Calculated properties

* rhombohedral NiCo2Ta (R-3m), (0001) facet, thickness t = 12.3 Å: HSE06 hybrid DFT (remark: doubtful: it includes the strain energy of another functional's geometry) surface energy 1.14 J/m2